* SnGe4C (Cm), (010) surface, 7.6 Å film: DFT (LDA) IP 4.60 eV